Calculations on tetragonal ZrCuBa2N3 (P4/mmm) with r²SCAN yield a V/N of 19.2 Å^3/atom.
With r2SCAN+U, we obtain for monoclinic Ni2CuO4 (C2/c) a largest local moment of 1.65 μB, a magnetization of 0.00 T and an energy gain of the FM state over the most stable alternative spin configuration of -98 meV per magnetic atom.
Calculations on orthorhombic MoSr2O5 (P212121) with r2SCAN+rVV10 yield a total magnetic moment per atom of 0.00 μ_B/atom.
With r2SCAN+rVV10, we obtain for trigonal VNiTeS3 (P3) a calculated Eg of 0.00 eV.